DFT results

| crystal | space group | system | functional | remark | M_tot per cell [μ_B] | largest atomic spin magnetic moment [μ_B] |
|---|---|---|---|---|---|---|
| orthorhombic Na2NiO2 | Immm | Al_{Ni}, under -0.5% of biaxial strain in the (100) plane (on the ordered crystal's own axes), 14.3% Al | LDA | - | 0.997 | 0.295 |
| rhombohedral CrGaB2O6 | R-3 | Si_{B}, 1 in 8 | TASK | - | 13 | 3.473 |
| GaAl4B3N8 | Cm | neutral N vacancy (site 2 of 8), 32-atom cell | PBEsol | - | 1 | 0.110 |
| 1T-PtS2 | - | Ta_{Pt}, 1 in 9 | rev-vdW-DF2 | doubtful: the moment doesn't fit the electron count, so bands are partly filled on this k-mesh | 0.627 | 0.153 |
| ilmenite-type NiTiO3 | - | Mn_{Ti}, 25% Mn | r²SCAN | not the ground state | 11 | 2.731 |
| cotunnite HfO2 | Pnma | Gd substituting for Hf, 12.5% Gd | PBE0 | doubtful | 6.5 | 6.837 |
| double perovskite NaLa2RuO6 | - | Mg_{Na}, 1 in 4 | SCAN+rVV10 | not the ground state | 11 | 1.967 |
| monoclinic Mg3Ga2GeO8 | Cm | neutral V_{Ga} (site 1 of 2), 28-atom cell | r2SCAN+D3(BJ)-ATM | - | 3 | 0.712 |
| triclinic Li6CuB4O10 | P1 | neutral V_{Li} (site 2 of 6), 42-atom cell | AM05 | - | 1 | 0.520 |
| trigonal ordered GaTe0.25Se0.5S0.25 | P3m1 | Cl_{S}, 1 in 4 | r2SCAN+D3(BJ) | doubtful: the moment doesn't fit the electron count, so bands are partly filled on this k-mesh | 0.679 | 0.056 |
| chalcopyrite CdGeP2 | - | Hf_{Cd}, 1 in 16 | N12 | doubtful: the moment doesn't fit the electron count, so bands are partly filled on this k-mesh | 1.742 | 0.513 |
| vacancy-ordered double perovskite Rb2HfCl6 | - | Ta_{Hf}, 1 in 4 | BLYP | - | 1 | 0.760 |